{"formula": "LiCoAl2", "sg": "Fm-3m", "xc": "GGA-PBE", "minimum optical phonon frequency ω_min at the Γ point (imaginary modes negative) [1/cm]": 220.3}
{"formula": "In5AlSb4As2", "sg": "Cm", "xc": "GGA-PBEsol", "minimum optical phonon frequency ω_min at the Γ point (imaginary modes negative) [1/cm]": 35.13}